formula; symmetry; case; theory; remark; result
HfTiTa₂N₄; No. 25; periodic 2/2 multilayer; DFT (PBE); -; Ti–neighbour distance averaged over the 6 closest atoms 2.207 Å
ZnFeCo2; P4/mmm; -; DFT (PBEsol); -; ΔHf 0.00 eV/atom
FeCoPt₄Ni₂; No. 47; periodic 1/1 multilayer; DFT (PBEsol); -; magnetic moment per atom 0.91 μ_B/atom
Nb₃AsP₂; No. 44; -; DFT (PBEsol); doubtful: it includes the strain energy of another functional's geometry; ΔHf -0.98 eV/atom
WS2; -; sheet; PBEsol0; -; ionisation energy 6.43 eV
TaWS2Se2; Pm; -; PBE+D3(BJ); -; electronic DOS in a window of about ±0.4 eV centered on the Fermi energy 0.424 states/eV per atom
InGaTe₂; -; two-dimensional crystal, bilayer, 0° twist, Te atop Te; PBE0+D3(BJ)-ATM; -; computed minimum direct band gap 2.523 eV
AlInPBr; No. 6; periodic 4/4 multilayer; revTPSS; -; computed band gap Eg 0.97 eV
AlInB₂Sb₄; No. 115; periodic 1/1 multilayer; PET-MAD-S 1.6 (machine-learned potential); -; V/N 24.5 A^3/atom
Mg₃O₂S; No. 164; -; DFT (PBEsol); -; V/N 11.9 A^3/atom
CoPdNi₂Ge₂Si₂; No. 6; periodic 1/1 multilayer; DFT (PBEsol); -; "Pd–neighbour distance averaged over the 10 closest atoms 2.587 Å; Co–neighbour distance averaged over the 10 closest atoms 2.550 Å"
MgCdZn₂S₄; No. 156; periodic 2/2 multilayer; DFT (PBE); -; electron effective mass 0.19 m₀
wurtzite aluminium arsenide; No. 186; -; GFN1-xTB (tight binding); -; elastic constant C44 22.04 GPa
PtPdSe₄; No. 10; -; PBE+D3(BJ); -; Se–neighbour distance averaged over the 3 closest atoms 2.528 Å
Sc₂TaVAl₂As₂; No. 6; periodic 2/2 multilayer; DFT (PBE); -; computed band gap Eg 0.00 eV
CsSnClI₂; No. 47; -; AM05; -; V/N 42.4 A^3/atom